{"compound": "Ba3HfTi2O9", "space_group": "Amm2", "system": "-1.2% uniaxial strain along [001]", "method": "r2SCAN", "maximum first-shell Ti–neighbour separation r_max [Å]": 1.985, "avg. transverse strain ε_T [%]": 0.213}
{"compound": "NaAsF6", "space_group": "Fm-3m", "system": "fixed NaSbF6 cell", "method": "PBEsol", "bulk modulus B_0 [GPa]": 9}
{"compound": "WMoO6", "space_group": "P4/mmm", "method": "PBE", "ΔE_f [eV atom⁻¹]": -2.02}
{"compound": "LiMnSnO4", "space_group": "Pmc21", "system": "spins alternating (001) planes", "method": "HSE03", "calculated energy gap [eV]": 2.35}